BaIn6Ga2 [P4/mmm]
functional: DFT-HSE06
K_0: 38 GPa

Co4Fe4PdPt3Ni4 [C2/m, monoclinic]
functional: PET-OMat-S (machine-learned potential)
volume per atom: 12 Å³/atom

Cd2Hg3ZnSe6 [P3m1, trigonal], neutral interstitial Li, relative to the pure elements, supercell of 36 atoms
functional: DFT-r2SCAN
remark: doubtful
E_form: -0.7 eV

(11-20)-oriented Ba2Rh2Zn surface [R-3m, rhombohedral], film thickness 4.4 Å
functional: GAM
remark: doubtful
workfunction: 2.7 eV

Ag3BiSe4 [I-42m], Na substituting for Ag (site 1 of 2), 1 in 12
functional: r²SCAN+SOC
remark: doubtful: it includes the strain energy of another functional's geometry
substitution energy E_sub: -1.6 eV

InAl5As6 [C2, monoclinic]
functional: DFT (LDA)
directionally averaged hole effective mass (harmonic mean): 0.206 m0

W2RuSe4 [P-1]
functional: vdW-DF2
calculated band-gap energy: 0.6 eV

Mg2SeIBr [C2/m, monoclinic]
functional: SCAN
remark: doubtful: it includes the strain energy of another functional's geometry
formation energy from the elements: -1.5 eV per atom

scheelite lutetium vanadate, Ti at the vanadium position, 1 out of 4
functional: HSEsol
remark: doubtful: a hybrid seldom loses a moment, so this one has probably kept a false state from its start
calculated largest gap near E_F: 3.816 eV
calculated ε(lowest unoccupied) − ε(highest occupied): 0.000 eV
net μ_spin per cell: 0.000 μB
largest single-site spin moment (m_max): 0.000 μB
lab value: undoped LuVO4 (I41/amd): band gap 3.8 eV (single crystal)

GeSi15 [Pmm2], neutral Si interstitial, 32-atom cell, Si-rich
functional: DFT-PBEsol
remark: doubtful
E_form: 3.2 eV

Ir3Co [I4/mmm]
functional: r²SCAN-L
electronic density of states near the Fermi level (within about 0.2 eV): 1.085 states/eV per atom
average electron speed at the Fermi level: 4.140 10⁵ m/s
spin polarisation near the Fermi level: -9.81 %
largest single-site spin moment (m_max): 1.643 μB

NbRh [Pmma], (100) surface, 6.8 Å film
functional: DFT (LDA)
workfunction: 4.9 eV

(010)-oriented SrAuIn surface [Pnma, orthorhombic], film thickness 9.5 Å
functional: DFT (LDA)
remark: doubtful: it includes the strain energy of another functional's geometry
surface energy per unit area: 1.0 J/m2

lanthanum aluminum germanide [P63/mmc, hexagonal], In at the Al position, 1 out of 12
functional: DFT-PBEsol
electronic density of states near the Fermi level (within about 0.4 eV): 0.392 states/eV per atom

Au4SnSiSb2 [Imma, orthorhombic]
functional: PET-OMAD-S (machine-learned potential)
volume per atom: 21 Å³/atom

AgSn5 [Fmmm, orthorhombic], neutral Sn antisite on the Ag site, supercell of 24 atoms, under tin-rich conditions
functional: rev-vdW-DF2
remark: doubtful: it includes the strain energy of another functional's geometry
E_form: 1.4 eV

Y3As2Bi [P-3m1], (10-10) surface, 7.2 Å film
functional: DFT-r2SCAN
IP: 4.0 eV

RhAuIn4, (101)-oriented film, ≈7-Å-thick layer, film plane {111} in the underlying cubic frame, outermost In exchanged for Ga
functional: DFT-PBEsol
remark: doubtful
electronic density of states near the Fermi level (within about 0.2 eV): 0.613 states/eV per atom

SnGe13 [Imm2, orthorhombic], neutral Ge vacancy (site 1 of 7), supercell of 28 atoms, under germanium-rich conditions
functional: BEEF-vdW
remark: doubtful: it includes the strain energy of another functional's geometry
E_form: 1.0 eV

zincblende beryllium polonide
functional: DFT-PBEsol
longitudinal acoustic velocity (polycrystalline average): 3.604 km s⁻¹
polycrystalline transverse sound velocity: 2.117 km s⁻¹
Debye temperature derived from elastic moduli: 240.1 K

(11-20)-oriented PdNi3 surface [R-3m, rhombohedral], film thickness 3.9 Å
functional: vdW-DF2
calculated band-gap energy: 0.0 eV

(11-20)-oriented SrCa2Zn2Ga2 surface [R-3m, rhombohedral], film thickness 4.5 Å
functional: DFT-PBEsol
remark: doubtful
electronic density of states near the Fermi level (within about 0.2 eV): 0.601 states/eV per atom

Sc3BiTe2, (001)-oriented film, about 12 Å thick, orientation given in the ordered crystal's axes, with sulfur in place of the outermost tellurium
functional: mBEEF
electronic density of states near the Fermi level (within about 0.2 eV): 0.860 states/eV per atom

ZnSbI [Cmcm, orthorhombic]
functional: HSE12+SOC
m_e*: 0.21 m0